DFT results

Crystal; Space group; Theory; Field gradient Vzz (Ni) [×10²¹ V/m²]; Field gradient's asymmetry (Ni); Quadrupole coupling size (Ni) [MHz]; Highest NQR line (Ni) [MHz]
orthorhombic NiPtY2; Amm2; r2SCAN; -2.46; 0.92; 9.65; 5.46